Calculated properties

A neutral monovacancy (V_{C}) (site 2 of 2) in graphite (carbon) [P6_3/mmc] (48-atom simulation cell, +3% equibiaxial strain parallel to (0001)) was studied in r²SCAN+rVV10 (remark: doubtful: the moment doesn't fit the electron count, so bands are partly filled on this k-mesh), where its calculated HOMO-LUMO gap equals 0.000 eV.
A neutral N interstitial in ScGaAlN3 [P3m1] (36-atom cell) was studied in PBE0, where its calculated HOMO-LUMO gap equals 2.763 eV, its total spin moment per cell equals 1 μ_B and its largest local magnetic moment (spin contribution) equals 0.435 μ_B.
Ta on the W site (Ta_{W}) in tungstic oxide [P-42_1m] (12.5% Ta-doped) was studied in PW91, where its calculated HOMO-LUMO gap equals 0.000 eV.
NaAuTe [P6_3/mmc] was studied in DFT (PBE), where its calculated HOMO-LUMO gap equals 0.000 eV.
Sb on the Ge site (Sb_{Ge}) (site 2 of 5) in Sn2Si3Ge5 [Cm] (sublattice concentration 1/15) was studied in DFT (r2SCAN), where its calculated HOMO-LUMO gap equals 0.000 eV.
Within r²SCAN+rVV10, Sb substituting for Pb (next to 1 Se and 5 Te) in Pb3SnSeTe3 [P4/mmm] (1 in 12) is found to have a calculated HOMO-LUMO gap of 0.000 eV.
Within DFT (PBE), a neutral vacancy on the Si sublattice (V_{Si}) (site 1 of 3) in Ti2Si3C5 [P3m1] (simulation box of 30 atoms) (remark: doubtful: the moment doesn't fit the electron count, so bands are partly filled on this k-mesh) is found to have a calculated HOMO-LUMO gap of 0.000 eV.
In3Ga5N8 [P3m1] was studied in PBEsol+D3, where its calculated HOMO-LUMO gap equals 0.185 eV.
A neutral vacancy on the Sb sublattice (V_{Sb}) (site 3 of 6) in In2Al2AsSb3 [Pm] (simulation box of 32 atoms) was studied in DFT (r2SCAN), where its calculated HOMO-LUMO gap equals 0.000 eV.
Within DFT (PBE), a neutral Cu interstitial (Cu_{i}) in SnGe3Si12 [P1] (simulation box of 32 atoms) is found to have a calculated HOMO-LUMO gap of 0.000 eV.
Within hybrid DFT (HSE06), neutral Al on the P site (Al_{P}) (next to 3 Al and 1 Ga) in GaAl5P6 [C222] (simulation box of 24 atoms) is found to have a calculated HOMO-LUMO gap of 0.000 eV and a largest local magnetic moment (spin contribution) of 0.000 μ_B.
Within DFT (PBE), Se on the S site (Se_{S}) in Sn2STe [R-3m] (sublattice concentration 1/7) is found to have a calculated HOMO-LUMO gap of 0.000 eV.